With PBEsol+D3(BJ), we obtain for Ga2AsI [#8] a density of states within about 0.4 eV of the Fermi level of 0.160 states/eV per atom.